Calculated properties

Compound & Case & Functional & Remark & Lower limit of log10 of the uptake rate on W(110) over that on SiO2 (150 °C) & Upper limit of log10 of the uptake rate on W(110) over that on SiO2 (150 °C) \\
\hline
clean (110) surface of tungsten in comparison with amorphous SiO$_{2}$ bearing 4.1 OH per square nanometer & initial uptake of trichloro(cyclopentadienyl)hafnium after the inhibitor acetic acid (100 Pa; a layer with a one-molecule gap in each cell wherever it stays), precursor partial pressure 10 Pa & transition-state theory on rev-vdW-DF2//r2SCAN+rVV10 (no better than guessing on published processes) & this method missed its lab check on sticking probabilities; first steps on ideal surfaces, not a film's selectivity; one patch of a glass that a learned potential made; the limits are for a further step that takes 1 s or no time; the slab has a lower form; this approach missed its lab check on selectivity; uptake on SiO2 may be too low; uptake on W(110) is rough & -33.6 & -28.2 \\